DFT results

Formula & Case & Method & Remark & Result \\
\hline
fluorine-on-oxygen substitutional defect in InGaZnO$_4$ (amorphous) & fourfold O site in the pristine host with Zn at 1.91 Å and In at 2.09, 2.18 and 2.27 Å, E$_F$ = E$_C$, ½F$_2$ and ½O$_2$ as references & HSE06 (relaxed in HSE06) & a learned potential made the glass; not checked against measurements; one site in one model & formation energy (charge +1) -0.39 eV; formation energy (charge -1) 0.37 eV \\
CCO on Ru(0001) with 13.8 preadsorbed O atoms per nm² & 1.02 nm² surface supercell & rev-vdW-DF2 & this method missed its lab check on clean surfaces & formation energy (against CH4(g), H2O(g) and H2(g)) 4.17 eV; change in adsorption energy from the clean surface (positive if weaker) 1.71 eV \\
SiH$_3$SiH$_2$(ads) on Mo(111) & - & r²SCAN+rVV10//rev-vdW-DF2 & the same calculation in rev-vdW-DF2 missed its lab check; some starts fell apart, so it may be short-lived & formation energy (against SiH4(g) and H2(g)) -3.29 eV \\
Rh(cyclo[CCH2CH2CHCHCH2CH2CH])(EtCp) adsorbed on Rh(211) & - & RPBE//rev-vdW-DF2 & the same calculation in rev-vdW-DF2 missed its lab check & formation energy (against Rh(s), CH4(g) and H2(g)) 16.93 eV \\